[ωB97X-D3(BJ)] gaseous AlCl2(dmae)⁻, doublet, anion of: dichloro(2-dimethylaminoethoxo)aluminium (remark: the ion is at best metastable): largest Cl-Al-N angle = 170 degrees, smallest Cl-Al-O angle = 100 degrees, largest Cl-Al-O angle = 108 degrees, N-Al-O angle = 77 degrees
[ωB97X-D3(BJ)] gaseous AlCl3(NHMe2)⁻, doublet, anion of: trichloro(dimethylamine)aluminium (remark: the ion is at best metastable): largest Cl-Al-N angle = 95 degrees
[ωB97X-D3(BJ)] gaseous AlCl3(NCMe)⁺, doublet, cation of: (acetonitrile)trichloroaluminium: largest Cl-Al-N angle = 111 degrees